Computed values

Q: What does r2SCAN+U give for Fe1 O8 P2 Sn1 (No. 11) (remark: without LO-TO splitting)?
A: The highest optical phonon frequency at Γ is 1245 cm-1.